Simulation summary

## CaAcRhZn (Amm2)
DFT (r2SCAN) results
heat of formation: -0.50 eV/atom

## ZrTi2Co (P4/mmm)
DFT (r2SCAN) results
heat of formation: -0.14 eV/atom

## Pb2BrCl3 (P3m1, no. 156)
r2SCAN+rVV10 results
heat of formation: -1.28 eV/atom

## Li5InBr8 (F-43m)
r2SCAN+rVV10 results
heat of formation: -1.48 eV/atom

## ScCm(BO3)2 (R-3)
DFT (r2SCAN) results
heat of formation: -3.22 eV/atom

## FeTaNb2Se10 (Pm, no. 6)
r2SCAN+rVV10 results
heat of formation: -0.72 eV/atom

## Li3Pu2Br8 (P-1)
r2SCAN+rVV10 results
heat of formation: -1.79 eV/atom

## ScTaC (Pmmn, no. 59)
DFT (r2SCAN) results
heat of formation: -0.64 eV/atom

## CoPt6Ga (P4/mmm, no. 123)
DFT (r2SCAN) results
heat of formation: -0.28 eV/atom

## Pt8Te (I4/mmm, no. 139)
DFT (r2SCAN) results
heat of formation: 0.03 eV/atom

## Ba4Bi2O (P2_1/m, no. 11)
r2SCAN+rVV10 results
heat of formation: -1.68 eV/atom

## Sr6MgPd (Amm2, no. 38)
DFT (r2SCAN) results
heat of formation: -0.14 eV/atom